1. FeCoB2 (Amm2, no. 38): GGA-PBEsol magnetic moment 0.17 μB/atom
2. Hf3GeO8 (P-43m), +2% biaxial strain in the (111) plane: GGA-PBE (remark: doubtful) hole mass (harmonic mean over directions) 1.931 m_e, energy relative to the unstrained cell 7.644 meV/atom
3. NiCuIn4 (I422, no. 97): MACE-MPA-0 (machine-learned potential) shear modulus (Hill average) 23.83 GPa, Young's modulus (Hill average) 64.05 GPa, elastic constant C11 111.8 GPa, elastic constant C12 55.16 GPa, elastic constant C13 49.50 GPa, elastic constant C33 89.30 GPa
4. SmCo4P2 (P42/mnm, no. 136): GGA-PBE formation energy -0.71 eV/atom
5. PbAl2SnO6 (I-42m, no. 121): LDA formation energy -2.25 eV/atom
6. TaGe2 (Pnma, no. 62): PW91 density of states within about 0.4 eV of the Fermi level 0.465 states/eV per atom
7. SrO2 (I41/amd, no. 141): LDA calculated band gap 0.00 eV
8. γ-Ge3N4 (Fd-3m, no. 227): GGA-PBE calculated band gap 1.90 eV